Calculated properties

| Formula | Space group | System | Theory | Remark | Specific surface energy [J m-2] | measured |
|---|---|---|---|---|---|---|
| MnP-type palladium monosilicide (0 1 0) | Pnma, no. 62 | 6.9 Å film | r2SCAN | doubtful: it includes the strain energy of another functional's geometry | 1.49 | - |
| GaInPAs (0 1 0) | Pm, no. 6 | 6.1 Å film | PET-OMat-S (machine-learned potential) | - | 0.57 | - |
| half-Heusler MnNiSb (1 1 0) | F-43m, no. 216 | 10.3 Å film | r2SCAN | doubtful: it includes the strain energy of another functional's geometry | 1.31 | - |
| NiRu (11-20) | R-3m, no. 166 | 9.1 Å film | WC | doubtful: it includes the strain energy of another functional's geometry | 2.91 | - |
| NbP | P-6m2 | (11-20) surface, 8.2 Å film | SevenNet-l3i5 (machine-learned potential) | - | 2.11 | - |
| Sc2O3 | C2/m | (100) surface, 16.9 Å film | PW91 | doubtful: it includes the strain energy of another functional's geometry | 0.95 | - |
| ordered Mg0.5Cd0.5Se (10-10) | P6_3mc, no. 186 | 11.2 Å film | PBE | - | 0.41 | - |
| Sn2Mg2As3 (11-20) | R3m, no. 160 | 4.1 Å film | PBE | - | 0.34 | - |
| AlWN2 (11-20) | P3m1, no. 156 | 8.9 Å film | PBEsol | - | 1.50 | - |
| Ga3B2As4Sb (11-20) | R3m, no. 160 | 3.9 Å film | PBE | - | 0.20 | - |
| InAlN2 | I-42d | (110) surface, 9.9 Å film | BLYP | doubtful: it includes the strain energy of another functional's geometry | 1.59 | - |
| zinc-blende ZnSe | F-43m | (110) surface, 10.1 Å film | PET-OMAD-S (machine-learned potential) | - | 0.40 | surface energy = 0.6 J/m² ((110) face, fracture energy, fracture experiments) |
| Al5Cu3Ru2 (1 0 0) | C2/m, no. 12 | 12.1 Å film | PET-MAD-S 1.6 (machine-learned potential) | - | 2.30 | - |
| Zn3Sc (0001) | P6_3/mmc, no. 194 | 6.6 Å film | PBE | - | 1.07 | - |
| C16 Zr2Ni | I4/mcm | (101) surface, 8.2 Å film | EAM (force field) | - | 1.90 | - |
| low cristobalite (silicon(IV) oxide) | - | (0 0 1) facet, 7.0 Å film | r2SCAN+D4 | doubtful: it includes the strain energy of another functional's geometry | 2.25 | SiO2 (phase not stated): mean surface energy = 0.287 J/m² (surface free energy in vacuo) |
| In2Ga | Fmmm | (010) surface, 9.5 Å film | PW91 | doubtful: it includes the strain energy of another functional's geometry | 0.31 | - |
| Al2Ga2Sb3As (11-20) | R3m, no. 160 | 10.8 Å film | r2SCAN+D4 | doubtful: it includes the strain energy of another functional's geometry | 0.67 | - |
| NbAs (niobium monoarsenide) | I4_1md, no. 109 | (1 0 0) facet, 5.2 Å film | MACE-MPA-0 (machine-learned potential) | - | 2.06 | - |
| Ta2O5 (ditantalum pentoxide) | Pmmn, no. 59 | (0 1 0) facet, 6.6 Å film | PBE | - | 0.63 | - |
| BiNb (1 1 0) | I4_1md, no. 109 | 6.8 Å film | PBE | - | 0.50 | - |
| AlPt (1 1 0) | P4/mmm, no. 123 | 9.0 Å film | LDA | doubtful: it includes the strain energy of another functional's geometry | 1.30 | - |
| titanium(IV) oxide-II (1 0 0) | - | 9.1 Å film | LDA | - | 1.66 | TiO2 (rutile, P42/mnm): mean surface energy = 2.2 J/m² (surface enthalpy) |
| zircon-type ZrSiO4 (1 1 0) | - | 9.4 Å film | PBE | doubtful: it includes the strain energy of another functional's geometry | 1.09 | - |